DFT-PBEsol run on Pb4STe3 (R-3m), R3m order with 25% unlike pairs finished: E_f = -0.4 eV/atom
DFT-PBEsol run on Nb4Co3PtSi8 (I-42m) finished: E_f = -0.6 eV/atom
DFT-HSE06 run on PdCdCu3 (C2/c) (remark: doubtful: it includes the strain energy of another functional's geometry) finished: E_f = -0.1 eV/atom
DFT-r2SCAN run on EuAuP (I-4m2, #119) finished: E_f = -1.0 eV/atom
DFT-r2SCAN run on BaSrAg2BiSb (Imm2, #44) finished: E_f = -0.8 eV/atom
DFT-r2SCAN run on Au2AgSn (R3m, #160) finished: E_f = 0.0 eV/atom
PBEsol+D3(BJ) run on C4HAs5 (P21/c, #14) (remark: doubtful: it includes the strain energy of another functional's geometry) finished: E_f = 0.6 eV/atom
HSE06+D3(BJ) run on C12H16ZnN2S8 (C2/m, #12) (remark: doubtful: it includes the strain energy of another functional's geometry) finished: E_f = 0.0 eV/atom
DFT-HSE06 run on Ge2SeS3 (Pmc21) (remark: doubtful: it includes the strain energy of another functional's geometry) finished: E_f = 0.1 eV/atom
DFT-HSE06 run on TlIn4I5 (R-3m, #166) finished: E_f = -0.6 eV/atom
DFT-r2SCAN run on Cu4ZrSnTe6 (Cm, #8) finished: E_f = -0.3 eV/atom
PET-OMat-S (machine-learned potential) run on Mg2Hg2ZnTe5 (R3m, #160) finished: E_f = -0.5 eV/atom
DFT-PBEsol run on K2TeAt6 (I4/m, #87) finished: E_f = -0.8 eV/atom
SOGGA run on FeCoSe (P-3m1, #164) (remark: doubtful: it includes the strain energy of another functional's geometry) finished: E_f = 0.0 eV/atom
RPA@PBEsol run on MnRuNi2Al4 (P4/mmm, #123) (remark: doubtful: it includes the strain energy of another functional's geometry) finished: E_f = -0.5 eV/atom
SOGGA11 run on Ag8In (I4/mmm, #139) finished: E_f = 0.0 eV/atom
MACE-MPA-0 (machine-learned potential) run on B5AlN4P2 (R3) finished: E_f = -0.5 eV/atom
DFT-PBEsol run on Pb4SSeTe2 (P4/mmm, #123) finished: E_f = -0.4 eV/atom
DFT-r2SCAN run on Na2LiCa6N3S3 (C2/m) finished: E_f = -1.3 eV/atom
DFT-HSE06 run on Ce3Pt4Ge2Si2 (Immm, #71) (remark: doubtful: it includes the strain energy of another functional's geometry) finished: E_f = -1.4 eV/atom
DFT-PBEsol run on HgZn5S5Se (P3m1) finished: E_f = -0.7 eV/atom
DFT-HSE06 run on K3FeO4 (I4/mmm, #139) finished: E_f = -1.2 eV/atom
SevenNet-0 (machine-learned potential) run on Ga5Al3N4P4 (R3m, #160) finished: E_f = -0.4 eV/atom
DFT-HSE06 run on ZrPd6Ga (Cmmm, #65), ordered Cmmm structure (remark: doubtful: it includes the strain energy of another functional's geometry) finished: E_f = -0.8 eV/atom